r²SCAN gives Al7P4Sb2As (space group P1) a polycrystalline P-wave velocity of 6.473 km s⁻¹, a S-wave velocity of the polycrystalline material of 3.704 km s⁻¹ and a θD from the mean sound velocity of 430.4 K.